Q: What does diffusion Monte Carlo on cohesion (with LDA's fixed nodes, against r2SCAN) give for CaAs2O6 (P-31m)?
A: The DMC correction to the cohesive energy is 0.04 eV/atom.

Q: What does r2SCAN give for GeO8Zr3 (I-42m, No. 121)?
A: The E_f is -3.3 eV/atom.